Crystal, Symmetry, Theory, Remark, Result
"R-3m CuGaO2(01-12) on Ima2 Sr2In2O5(100), fit 2", -, r2SCAN+rVV10 with HSE06 band edges, -, valence offset (film less substrate) 0.984 eV; conduction offset (film less substrate) 1.13 eV
"rhombohedral KNdTe2(10-11) with a cubic LaH2(111) overlayer, fit 4", -, r2SCAN+rVV10, -, shortest distance across 2.31 Å; interface dipole -0.273 eV
Fm-3m Na2O(111) on I4/mmm Na2HgO2(001), -, r2SCAN+rVV10, -, work of separation 0.551 J/m²; shortest distance across 2.31 Å; interface dipole -0.169 eV
cubic GaSb(110) with a tetragonal NbAs(101) overlayer, -, r2SCAN+rVV10, this method failed a lab check: work of separation, work of separation 1.63 J/m²
"AlAsP (P fraction 0.6875)–AlP heterointerface, pseudomorphic on AlAs0.125P0.875(110)", -, HSE06+SOC, -, electron barrier from the first layer into the second -0.0464 eV; hole barrier from the first layer into the second 0.252 eV; computed first layer's gap 2.02 eV; computed second layer's gap 2.23 eV
Y3BiO7, Cmcm, r2SCAN, -, bulk modulus 157 GPa
rhombohedral NaInSe2(01-12) with a cubic TiN(100) overlayer, -, r2SCAN+rVV10, this method failed a lab check: work of separation, work of separation 0.639 J/m²
2H delafossite CuAlO2, -, r2SCAN, -, strain at the best match to Si(111) that keeps its symmetry 17.2 %; smallest cell that fits Si(111) within 2% 90 Å²; strain at the best simple match to Si(111) that keeps its symmetry 21.9 %; strain at the best simple match to Si(111) 21.9 %
"MgCu2-type HfMo2(100) with a bct In(001) overlayer, fit 2", -, r2SCAN+rVV10, -, work of separation 3.33 J/m²; shortest distance across 2.86 Å; contact potential 0.321 eV
"GaAs–GaAsP (P fraction 0.875) heterointerface, pseudomorphic on GaAs(110)", -, HSE06+SOC, -, electron barrier from the first layer into the second 0.132 eV; hole barrier from the first layer into the second 0.284 eV; computed first layer's gap 1.30 eV; computed second layer's gap 1.72 eV
hexagonal CuAlO2(10-10) on tetragonal BaWO4(001), -, r2SCAN+rVV10 with HSE06 band edges, -, valence offset (film less substrate) 3.07 eV; conduction offset (film less substrate) 0.359 eV
TiMo, Pm-3m, r2SCAN, -, volume 15.7 Å³/atom
"In0.3125Al0.3125Ga0.375As0.3125Sb0.6875–InAlAs (In fraction 0.875) heterointerface, pseudomorphic on InAs(110)", -, HSE06+SOC, -, electron barrier from the first layer into the second -0.705 eV; hole barrier from the first layer into the second 0.429 eV; computed first layer's gap 0.732 eV; computed second layer's gap 0.457 eV
Fm-3m Ir(110) on Cmc21 ZrGeTe4(010), -, r2SCAN+rVV10, this method failed a lab check: work of separation, work of separation 2.19 J/m²
trigonal SrZn2P2(0001) with a hexagonal La(0001) overlayer, -, r2SCAN+rVV10, -, shortest distance across 2.92 Å; interface dipole -0.611 eV
orthorhombic CdP2(010) with a β-Ta2N(10-10) overlayer, -, r2SCAN+rVV10, -, shortest distance across 2.48 Å; interface dipole -0.280 eV
Fddd TiSi2(001) on Pnma SnSe(100), -, r2SCAN+rVV10, this method failed a lab check: work of separation, work of separation 0.848 J/m²
MAX-phase Zr2InN(0001) with a tetragonal Sn(101) overlayer, -, r2SCAN+rVV10, -, work of separation 3.45 J/m²; shortest distance across 3.02 Å; contact potential -0.142 eV
Au(001) deposited on AlF3(01−12), -, r2SCAN+rVV10 with HSE06 band edges, -, electron barrier 2.26 eV
trigonal Ta2C(0001) on top of monoclinic La2SiO5(010), -, r2SCAN+rVV10 with HSE06 band edges, this method failed a lab check: a barrier's change between two metals on one substrate, electron barrier 2.03 eV; hole barrier 4.22 eV
GaN/In0.25Al0.125Ga0.625N on GaN(10−10), -, HSE06+SOC, -, computed first layer's gap 3.22 eV
Pm-3m PdCu3(100) on P63/mmc Mg(10-10), -, r2SCAN+rVV10, -, work of separation 3.03 J/m²; shortest distance across 2.49 Å; contact potential 1.36 eV
Fd-3m YNi2(100) on I41/a CaZnF4(001), -, r2SCAN+rVV10 with HSE06 band edges, this method failed a lab check: a barrier's change between two metals on one substrate, electron barrier 0.877 eV; hole barrier 6.95 eV
"I4/m CsAgO(100) on P63mc GaN(10-10), fit 2", -, r2SCAN+rVV10, -, work of separation 0.930 J/m²; shortest distance across 1.81 Å; interface dipole -1.83 eV
"monoclinic ZrTe3(001) with a fcc Cu(110) overlayer, fit 2", -, r2SCAN+rVV10, -, work of separation 1.31 J/m²; shortest distance across 2.56 Å; contact potential -0.441 eV
SnS/HgI2 van der Waals heterostructure, -, r2SCAN+rVV10 with HSE06 band edges, this method failed a lab check: barrier for holes, hole barrier from the lower sheet into the upper -1.30 eV
double perovskite Ca3WO6(10-1) with a hexagonal Si3N4(10-10) overlayer, -, r2SCAN+rVV10, -, work of separation 2.72 J/m²; shortest distance across 1.65 Å; interface dipole 1.41 eV
Pm-3m KTaO3(110) on I-42d CuInSe2(110), -, r2SCAN+rVV10, -, work of separation 0.909 J/m²; shortest distance across 2.20 Å; interface dipole -0.622 eV
cubic RbF(100) with a cubic HfC(100) overlayer, -, r2SCAN+rVV10, -, shortest distance across 2.18 Å; interface dipole 2.54 eV
tetragonal ZnGeAs2(110) with a cubic RhSi(110) overlayer, -, r2SCAN+rVV10, -, shortest distance across 2.34 Å; interface dipole 0.436 eV
orthorhombic Ni2Si(001) with a face-centered cubic Pd(111) overlayer, -, r2SCAN+rVV10, -, work of separation 4.50 J/m²; shortest distance across 2.28 Å; contact potential 0.281 eV
"CuAu-I-type MnPt(001) with a body-centered cubic Na(110) overlayer, fit 3", -, r2SCAN+rVV10, -, work of separation 1.90 J/m²; shortest distance across 2.84 Å; contact potential -2.18 eV